DFT results

* Cd4Zn2Se2Te3S in P1, -1% (100) biaxial strain: Stillinger-Weber (force field) average volume per atom 27.9 Å^3/atom